Simulation summary

When Ca₃Sn intermetallic (Pm-3m, no. 221) is calculated with PET-OMat-S (machine-learned potential), the softest optical mode frequency at q = 0 (negative if unstable) is 86.49 cm⁻¹.
When CeCl₂H (P6₃/mmc, no. 194) is calculated with HSE06+D3(BJ) (remark: doubtful), the calculated energy gap is 3.70 eV.